Simulation summary

Task: estimate the DFT-r2SCAN result for the (010) surface of orthorhombic AlGaO3 in #33 (top layer 2 O, then Ga).
Answer: filled surface states above valence top 0.88 eV, empty surface states below conduction bottom 0.28 eV and tensile surface stress averaged over directions 1.8 N/m

Q: What does DFT-r2SCAN give for the (100) surface of cubic Bi4Ge3O12 in #220 (top layer a half-occupied layer of Ge, then 2 O)?
A: The filled surface states above valence top is 0.47 eV, the empty surface states below conduction bottom is 0.93 eV and the tensile surface stress averaged over directions is -0.6 N/m.

Task: estimate the r2SCAN+U result for the (11-20) surface of rhombohedral F6MnSr in #166 (top layer 2 F, then SrMnF2).
Answer: filled surface states above valence top 0.12 eV and tensile surface stress averaged over directions 1.0 N/m

Q: What does DFT-r2SCAN give for the (103) surface of Ba2Ag2NiO2Se2 in I4/mmm (ending in half a plane of OSe2 over BaAg)?
A: The filled surface states above valence top is 0.14 eV and the tensile surface stress averaged over directions is -0.8 N/m.

Task: estimate the DFT-r2SCAN result for the (010) surface of orthorhombic Ir2S3 in #60 (top layer S, then 2 S).
Answer: filled surface states above valence top 0.40 eV, empty surface states below conduction bottom 0.45 eV and tensile surface stress averaged over directions 1.6 N/m

Q: What does DFT-r2SCAN give for the (100) surface of double perovskite Ba2MgMoO6 (top layer a half-occupied layer of Ba, then O)?
A: The filled surface states above valence top is 0.17 eV and the tensile surface stress averaged over directions is 0.9 N/m.

Q: What does DFT-r2SCAN give for the (001) surface of Al2Ge2O7 in P21/c (ending in half a plane of O over O)?
A: The filled surface states above valence top is 0.94 eV and the tensile surface stress averaged over directions is 1.6 N/m.

Task: estimate the DFT-r2SCAN result for the (110) surface of tetragonal HfO4Si in #141 (top layer 2 O, then HfSi).
Answer: filled surface states above valence top 0.35 eV, empty surface states below conduction bottom 0.40 eV and tensile surface stress averaged over directions 3.3 N/m

Q: What does r2SCAN+U give for the (10-4) surface of monoclinic Mn3O8P2 in #14 (top layer O, then O)?
A: The filled surface states above valence top is 0.20 eV and the tensile surface stress averaged over directions is 2.1 N/m.

Task: estimate the DFT-r2SCAN result for the (10-10) surface of BaCu2GeS4 in P3121 (ending in S over S and BaCu).
Answer: filled surface states above valence top 0.18 eV, empty surface states below conduction bottom 0.16 eV and tensile surface stress averaged over directions 0.2 N/m

Task: estimate the r2SCAN+rVV10 result for the (010) surface of BaLaAgTe3 in Cmcm (ending in Ba over 2 Te).
Answer: filled surface states above valence top 0.12 eV and tensile surface stress averaged over directions -0.5 N/m

Q: What does DFT-r2SCAN give for the (110) surface of triclinic Ca2O7V2 in #2 (top layer 2 O, then Ca)?
A: The filled surface states above valence top is 0.52 eV and the tensile surface stress averaged over directions is 0.3 N/m.